crystal	symmetry	case	functional	remark	result
amorphous SiCN:H dielectric whose H atomic fraction is 39% (represented by Si36N22C28H54)	-	reaction Si-N + H2 → Si-H + H-N of one molecule with one Si-N bond, single representative site, d(Si–N) = 1.77 Å, attacked Si coordination: 1 N + 3 C, leaving N coordination: 3 Si, ∠Si–N–Si = 113° and 119° to the breaking bond	r2SCAN on r2SCAN+rVV10 geometries	the same calculation in r2SCAN+rVV10 missed its lab check on reaction energies; the glass is a bond-switching model	E(product) − E(empty glass) − E(free molecule) 1.30 eV
the reaction H2* + F* → HF* + H* on Al-terminated γ-TiAl(110)	-	-	rev-vdW-DF2	this method missed its lab check; only an estimate, as no saddle converged	activation energy relative to the separately adsorbed reactants 1.21 eV
amorphous indium gallium zinc oxide with an atomic ratio of In:Ga:Zn = 1:3:2	-	O atom (bonded to 1 In, 2 Ga and 1 Zn; to 1 In, 1 Ga and 1 Zn without the defect; 3.86 Å from the defect) at an O vacancy (charge 0; the missing O was bonded to 2 In and 1 Ga; nearest metals Ga at 1.6 Å, In at 1.7 Å, In at 2.2 Å, Zn at 2.7 Å and Ga at 2.7 Å)	r2SCAN	not checked against measurements; a learned potential made the glass; with the core hole its sign may differ	ΔEB(O 1s, initial state) with respect to the pristine-film O average 0.40 eV; defect-induced initial-state shift in the O 1s binding energy of the same atom 0.58 eV
freestanding (100)-oriented HfO2 thin film 6 cation layers thick, cut from the ferroelectric orthorhombic Pca2_1 phase	-	polar axis [001], H2O-covered surfaces (2 H2O/25 Å² each)	one-shot HSE06 on r2SCAN+rVV10 orbitals and geometries	this method missed its lab check; sensitive to the arrangement of H; the k-mesh can miss a band edge	ionization energy (IE) from the bulk VBM to the mean vacuum level of the two faces 6.99 eV
clean Si0.5Ge0.5(001)-2×1	-	band of the antisymmetric deformation of SiH3 bonded to Si (2 modes per cell) at the reacting site after the step SiH4(g) → SiH3* + H* (at the two atoms of one dimer (bare Si and bare Si)), 2.5 nm² cell	rev-vdW-DF2	not checked against measurements; the product may have lower forms	integrated IR absorption intensity per cell, polarised along the surface normal 3.3 km/mol
C-type Y2O3	-	interstitial silver (Ag_{i})	DD-RSH-CAM	a lower state may be missing; the guest may have taken a host atom's site; the carriers may be the host's own; less sure for a partly filled d or f shell; the host's gap may be too wide; this method missed its lab check	(1-/1+) charge transition level above the VBM 5.44 eV; (1-/1+) charge transition level below the CBM 1.65 eV
MoP	P-6m2	free-standing 1.12 nm thick (10-10) film, 8 atomic layers, unlike faces with the top one P-terminated, with 9.7 N atoms/nm² adsorbed in an ordered layer on the top face, 300 K, current along [0001]	r2SCAN	not checked against measurements; the adsorbed layer is unstable against desorbing as molecules	conductance per unit width in the ballistic limit 8.56 G₀/nm; specific ballistic conductance Gb/A 0.592 ×10¹⁵ S/m²; ballistic conductance per unit area relative to bulk 0.806; conductivity normalised by its bulk value at the same constant τ 0.742; fraction of the adsorbate-free film's ballistic conductance along the same lattice direction 1.06
free-standing (110) slab of monoclinic (P21/c) Hf0.5Zr0.5O2 with 8 cation layers	-	Hf and Zr ordered on alternate planes, bare slab biaxially strained by +3%	r2SCAN+rVV10	not checked against measurements	ECN of cation layer 1 from each surface, averaged over the two sides 5.2; ECN of cation layer 2 from each surface, averaged over the two sides 6.2; ECN of cation layer 3 from each surface, averaged over the two sides 6.45; ECN of cation layer 4 from each surface, averaged over the two sides 6.6
layered hexagonal GaN doped with 33.3 cat% La, held flat	-	zero pressure, one Ga32La16N48 SQS	HSE06 on r2SCAN+rVV10 geometries	this method missed its lab check	computed band-gap energy (counting any defect levels) 2.01 eV
the reaction Ru(cod)(CO)* → Ru(cod)* + CO* on Ru(0001)	-	cod: 1,5-cyclooctadiene	RPBE//rev-vdW-DF2	this method puts whole depositions too far uphill	energy change of the surface reaction, each species adsorbed on its own 0.15 eV
gaseous neopentasilane (Si5H12)	-	Si atom (bonded to 3 H and Si; one of 4 alike), isolated, in vacuum	PBEsol ΔSCF on r2SCAN+rVV10 geometries	-	Si 2p3/2 CEBE (vs. vacuum, calibrated to one measured line) 106.29 eV; ΔEB(Si 2p3/2) relative to Si bound to 4 H in SiH4(g) -0.81 eV
CuAu-I ordered InGaAs2	P-4m2	vacancy of Ga, net spin 1 μB at charge -2 and 0 μB at charge -3	r2SCAN	one charge would lose its carrier to a band; from an extrapolated curve; such values missed their lab check	relaxation energy in charge state -2, from the equilibrium geometry of charge state -3 0.08 eV; Huang–Rhys factor in charge state -2, starting from the geometry of charge state -3 7.6
reaction Al(C2H5)2(Cp)* → Al(C2H5)2* + (Cp)* on Al/Rh-terminated RhAl(110)	-	-	RPBE//rev-vdW-DF2	this method puts whole depositions too far uphill	energy change of the surface reaction, each species adsorbed on its own -0.19 eV
wurtzite ZnO with 25% Ca on the cation sublattice	-	(0001) film, εxx = εyy = -1%, single SQS cell (Zn36Ca12O48)	r2SCAN+rVV10	-	volumetric mass density 4.898 g/cm³; effective IR-active phonon frequency for E ⊥ c 399 cm^-1; effective polar phonon frequency (∥ c) 348 cm^-1
gas-phase electron-impact dissociative ionization CF3CH2CF3 + e⁻ → CF3CH2⁺ (rearranged) + CF3 + 2e⁻	-	parent molecule: 1,1,1,3,3,3-hexafluoropropane	r2SCAN-D4//ωB97X-D3(BJ)	-	Eth (thermochemical, 0 K) 12.85 eV
gas-phase reaction SiH3(NsBu2) → SiH3 + NsBu2	-	-	r2SCAN-D4//PBE0-D3(BJ)	not checked against measurements	bond dissociation energy at 298 K (as an enthalpy) 324.6 kJ/mol
zinc-blende AlAs	F-43m	Ge on Al's site	r2SCAN	-	QTAIM charge of the Ge atom with the defect in the +1 charge state 0.56 e
Ru2YP2	I4/mmm, no. 139	-	r2SCAN	-	unit-cell parameter a 4.032 Å; unit-cell edge length c 9.568 Å
the gas-phase dissociative ionization e⁻ + OsO4 → OsO3 + O⁺ + 2 e⁻	-	-	CCSD(T)//ωB97X-D3(BJ)	not checked against measurements; some of this molecule's thresholds have a large triples correction	Eth (thermochemical, 0 K) 17.94 eV
aluminum at the Σ9 (114)[1-10] symmetric tilt grain boundary in bcc molybdenum	-	on a Mo site at a distance of 2.9 Å from the grain boundary plane, 1 solute atom per 0.84 nm² of boundary	r2SCAN	this method missed its lab check	segregation energy from substitutional solution in bulk molybdenum (negative when the solute is bound) -0.03 eV
MoC	P-6m2, no. 187	dissolved Al, chemical potentials bounded by the elemental phases or spontaneous vacancy formation, competing compounds not considered	r2SCAN	this method missed its lab check	activation energy for Mo-vacancy-mediated diffusion at equilibrium under Mo-rich conditions, referenced to the most stable site 8.04 eV; equilibrium activation energy Q for diffusion via Mo vacancies in the C-rich limit, measured from its lowest-energy site 7.62 eV
MoClI⁻ formation by electron attachment to gas-phase MoOClI with loss of a neutral oxygen atom	-	-	PBE0-D3(BJ)//ωB97X-D3(BJ)	not checked against measurements	Eth (thermochemical, 0 K) 3.77 eV
gas-phase dissociation 1,2,4,5-C6H2F4 → C6HF4 (SMILES Fc1[c]c(F)c(F)cc1F) + H	-	parent molecule: 1,2,4,5-tetrafluorobenzene	B2GP-PLYP-D3(BJ)//ωB97X-D3(BJ)	not checked against measurements	bond strength (BDE, 0 K) 5.04 eV
one Mo atom on a free-standing 1H-MoTe2 sheet with an O impurity on one Te site of the upper surface	-	-	HSE06+rVV10 on r2SCAN+rVV10 geometries	not checked against measurements; a trap on the path costs more to leave; from below, a trap on the path costs more to leave	energy barrier for penetration through the sheet from above, measured from the landing site 1.54 eV; energy barrier for penetration through the sheet from below, measured from the landing site 0.62 eV
clean (110) facet of W	-	MoCl5 adsorbed on a full inhibitor layer of iodoethane (bound by EtI → C2H4* + I* + ½ H2; 2.7 per nm²), less one molecule per cell,, A = 1.48 nm² per cell	transition-state theory on rev-vdW-DF2//r2SCAN+rVV10	not checked against measurements; the inhibitors move aside, over an unknown barrier; the reference layer relaxed to a lower form; with estimated vibrations	Arrhenius activation energy for molecular desorption (400 °C) 5.31 eV; log10 of the first-order rate constant for molecular desorption in s⁻¹ at 250 °C -32.5; log10 of the first-order rate constant for molecular desorption in s⁻¹ at 400 °C -21.1; log10 of the first-order rate constant for molecular desorption in s⁻¹ at 550 °C -13.9
the aqueous conversion of [TiOCl(H2O)4]⁺ (distorted octahedral, singlet) to [TiCl(OH)2(H2O)3]⁺ (octahedral, singlet)	-	balanced by liquid water	PBE0-D3(BJ)/SMD//B3LYP-D4 with no outer waters	not checked against measurements	ΔG°(25 °C) -0.9 kJ/mol
β-Si3N4 (0001) facet functionalized with NH2 at 6.0/nm² and NH at 6.0/nm²	-	O atom (bonded to C and Al; accepting 2 H bonds from N) of intact adsorbed AlMe2(OiPr), θ = 0.67 nm⁻²	HSE06 ΔSCF on r2SCAN+rVV10 geometries	its lab check passed, but had no case like this	O 1s XPS binding energy referred to the vacuum level of the surface before adsorption and calibrated to a single measured peak 534.56 eV
multilayer WS2 with 5 layers in AbA-BaB-AbA-BaB-AbA registry	-	stacking notation starts at the bottom, capitals mark anions	optB86b-vdW	not checked against measurements	site-averaged electrostatic potential difference φ_2 − φ_1 (layers indexed bottom to top) 7.1 mV; site-averaged electrostatic potential difference φ_3 − φ_2 (layers indexed bottom to top) 0.1 mV; site-averaged electrostatic potential difference φ_4 − φ_3 (layers indexed bottom to top) -0.1 mV; site-averaged electrostatic potential difference φ_5 − φ_4 (layers indexed bottom to top) -7.1 mV
aqueous Ge(SiH3)3-SiH3 + OH⁻ reaction (Ge–Si cleavage, SiGe cluster model)	-	reactants plus 3 explicit H2O, etchant conc. 1 M, direct non-adduct route	r2SCAN-D4/SMD//B3LYP-D4	this method missed its lab check; ωB97M-V's barriers for Ge and SiGe are far above those from measured etch rates	maximum Gibbs energy rise from the reactants or any minimum to a later transition state at 25 °C 123.7 kJ/mol; common logarithm of the transition-state theory (TST) rate per bond per second in 1 molar etchant at 25 °C -8.9
Si at the Σ13 (320)[001] symmetric tilt grain boundary in fcc Cu	-	1.45 solute atoms per nm²	RPBE	the same calculation in r2SCAN missed its lab check	strongest-binding-site segregation energy, relative to the most stable site in bulk Cu (negative if bound) -0.31 eV
monoclinic (P21/c) ZrO2 with Sn on 3.12% of the cation sites and uncompensated vacancies on 1.56% of the O sites	-	stress-free, one quasi-random Zr31SnO63 cell	r2SCAN+rVV10	not checked against measurements	computed band-gap energy (counting any defect levels) 2.74 eV
Si(100)-(2×1), with one Br on each dimer atom	-	band of the Si-Br stretch of Br bonded to Si (mixed with the motion of the slab's own bonds; 8 modes per cell), 1.2 nm² cell	PBEsol	less sure, as it couples to atoms that were held	intensity-weighted mean harmonic frequency 464 cm^-1